When the gas-phase dissociation CF3CHFCF3⁺ → CF3CHFCF2 + F⁺ (parent molecule: 1,1,1,2,3,3,3-heptafluoropropane) is calculated with ωB97M-V//ωB97X-D3(BJ) (remark: not checked against measurements), the fragmentation energy at 0 K is 10.50 eV.
When the gas-phase dissociation ZnMe(NCO)⁺ → Zn(NCO)⁺ + CH3 is calculated with ωB97M-V//ωB97X-D3(BJ) (remark: not checked against measurements), the fragmentation energy at 0 K is 2.01 eV.
When the gas-phase dissociation SeMe(SH)⁺ → SeMe + SH⁺ is calculated with ωB97M-V//ωB97X-D3(BJ) (remark: not checked against measurements), the fragmentation energy at 0 K is 4.50 eV.
We ran ωB97M-V//ωB97X-D3(BJ) on cleavage of the free Au(C2H4) cation into Au⁺ and a neutral C2H4 fragment (remark: not checked against measurements) and found that its fragmentation energy at 0 K is 2.70 eV.
When Si(OH)⁻ formation by gas-phase elimination of atomic Cl from SiCl(OH)⁻ is calculated with ωB97M-V//ωB97X-D3(BJ) (remark: not checked against measurements), the fragmentation energy at 0 K is 4.75 eV.
When the breakup of the free negative ion SiFCl2I⁻ into SiFCl2 and I⁻ fragments is calculated with ωB97M-V//ωB97X-D3(BJ) (remark: not checked against measurements), the fragmentation energy at 0 K is 1.35 eV.
We ran ωB97M-V//ωB97X-D3(BJ) on the breakup of the free negative ion GaH2I⁻ into GaHI and H⁻ fragments (remark: not checked against measurements) and found that its fragmentation energy at 0 K is 3.42 eV.
We ran ωB97M-V//ωB97X-D3(BJ) on the gas-phase dissociation Ti(SiH3)(OMe)3⁻ → Ti(OMe)3 + SiH3⁻ (remark: not checked against measurements) and found that its fragmentation energy at 0 K is 1.54 eV.
We ran ωB97M-V//ωB97X-D3(BJ) on F⁺ elimination from BF(OH)2⁺ in vacuum to yield B(OH)2 (remark: not checked against measurements) and found that its fragmentation energy at 0 K is 12.54 eV.
When SiH3⁻ formation by gas-phase elimination of atomic O from SiH3O⁻ (parent molecule: siloxy radical) is calculated with ωB97M-V//ωB97X-D3(BJ) (remark: not checked against measurements), the fragmentation energy at 0 K is 6.37 eV.
We ran ωB97M-V//ωB97X-D3(BJ) on the gas-phase dissociation RuMeCl3⁻ → RuMeCl2⁻ + Cl (remark: not checked against measurements; a ground state's spin is unsure) and found that its fragmentation energy at 0 K is 3.23 eV.
We ran ωB97M-V//ωB97X-D3(BJ) on the gas-phase dissociation ReMe⁺ → Re⁺ + CH3 (remark: not checked against measurements; unsure, as CCSD(T) disagrees) and found that its fragmentation energy at 0 K is 2.71 eV.
When the gas-phase dissociation Li(MeCp)⁺ → Li + MeCp⁺ is calculated with ωB97M-V//ωB97X-D3(BJ) (remark: not checked against measurements; a ground state's spin is unsure), the fragmentation energy at 0 K is 4.30 eV.
When the gas-phase dissociation HfF4(OH2)⁺ (in loosely held pieces) → HfF4⁺ + H2O is calculated with ωB97M-V//ωB97X-D3(BJ) (remark: not checked against measurements; DFT may falsely share the charge between the ion's pieces), the fragmentation energy at 0 K is 2.84 eV.
When the gas-phase dissociation PbI3⁻ → PbI2 + I⁻ is calculated with ωB97M-V//ωB97X-D3(BJ) (remark: not checked against measurements), the fragmentation energy at 0 K is 1.90 eV.
When Cl⁺ elimination from TiCl4(OH2)⁺ in vacuum to yield TiCl3(OH2) is calculated with ωB97M-V//ωB97X-D3(BJ) (remark: not checked against measurements), the fragmentation energy at 0 K is 5.92 eV.